Computed values

With r2SCAN, we obtain for TiSeS4 (space group No. 10) (-2.4% biaxial strain in the (100) plane) an absorption edge at α = 10 μm⁻¹ of 1.139 eV, a R at 589 nm of 32.64 %, a n(589 nm) of 2.751, an optical extinction coefficient at a wavelength of 589 nm of 1.505, a n(193 nm) of 1.010 and an optical extinction coefficient at a wavelength of 193 nm of 2.219. With r2SCAN+SOC, we obtain for MAX-phase Zr2InN (+1% uniaxial strain along [0001]) a volume of 17.5 Å3/atom. Experimentally, Mn3Si (Fm-3m) has an ordered moment of 0.19 μB (DO3, for Mn, A,C site). With LDA, we obtain for Heusler-type Mn3Si a N(E) within ~0.2 eV of EF of 1.220 states/eV per atom, an average vF of 1.727 10⁵ m/s, a degree of spin polarisation around EF of 45.98 % and a largest local spin magnetic moment μ_spin of 1.617 μ_B. With HSE06+BSE, we obtain for RbLi2BrCl2 (space group No. 71) (+0.8% uniaxial strain along [010]) a binding energy E_bind of the lowest momentum-direct exciton of 0.885 eV, a lowest bright exciton energy of 5.208 eV and an index of refraction n at a wavelength of 589 nm accounting for electron-hole attraction of 1.827. With r2SCAN, we obtain for Ag3TeS3F (space group R3m) a bulk modulus B0 of 41 GPa. Calculations on GeO2 (space group No. 40) with optB88-vdW yield a mh* (harmonic average over directions) of 4.707 m_e. Calculations on FeV2Si2 (space group No. 127) with r2SCAN yield a N(E) within ~0.2 eV of EF of 0.786 states/eV per atom, a degree of spin polarisation around EF of 17.41 % and a largest local spin magnetic moment μ_spin of 2.260 μ_B. With PBEsol, we obtain for LaIr2Ga2 (space group No. 129) (remark: without LO-TO splitting) a highest-frequency Γ mode without LO–TO splitting of 250 cm-1. With r2SCAN, we obtain for CsNaPdSi2 (space group No. 187) a me* of 0.34 m_e. Calculations on Sc2In3AlN6 (space group P3m1) with N12 yield a volume of 11.2 Å3/atom. With PBEsol, we obtain for Zr2PdAg3Al2 (space group P3m1) a formation energy of -0.35 eV/atom. With r2SCAN, we obtain for Be2SnGePAs3 (space group No. 1) (at 1.5 GPa) a volume of 20.0 Å3/atom. Calculations on PtNi8 (space group I4/mmm) (spins ferromagnetic) with r2SCAN yield a total magnetic moment per atom of 0.72 μB per atom. Calculations on Cs2KVBr6 (space group No. 225) (spins ferromagnetic) with PBEsol+SOC (remark: doubtful: the average over energy may be far from the value at the Fermi level itself, and can even change the other way) yield a N(E) within ~0.4 eV of EF of 0.412 states/eV per atom. With PET-OMat-S (machine-learned potential), we obtain for SnWS4 (space group No. 115) (remark: without LO-TO splitting) a highest-frequency Γ mode without LO–TO splitting of 411 cm-1. Calculations on Cd6S2SeTe3 (space group Cm) (-2% biaxial strain in the (001) plane) with AM05 yield a me* of 0.07 m_e.